| compound | symmetry | system | theory | remark | result |
|---|---|---|---|---|---|
| Co | - | film, in (0001) orientation,, thickness ≈ 12 Å | DFT (PBE) | - | magnetic moment 1.66 μB per atom |
| ScInO$_{3}$ (scandium indium oxide) | No. 148 | - | DFT (PBEsol) | - | elastic constant C13 117.5 GPa; elastic constant C33 234.7 GPa; elastic constant C44 72.45 GPa; Poisson's ratio (Hill average) 0.320; longitudinal speed of sound in a polycrystal 6.928 km/s; transverse speed of sound in a polycrystal 3.562 km/s |
| TiAl intermetallic | - | film, in (110) orientation,, around 10 Å thick, {100} surface in the parent cubic setting, substitutional Si on the outermost Al sites | DFT (PBE) | - | magnetic moment 0.01 μB per atom |
| ordered Hf$_{0.5}$Ti$_{0.5}$SSe | No. 10 | two-dimensional (2D) nanosheet, 2L | rVV10 | doubtful: the gap is so narrow that the bands may be crossed or inverted | calculated smallest direct gap 0.109 eV |